Calculated properties

- Cd2TeSe [P-4m2]: WC (remark: doubtful: it includes the strain energy of another functional's geometry) mixing energy relative to CdTe and CdSe in the F-43m structure 13.85 meV atom⁻¹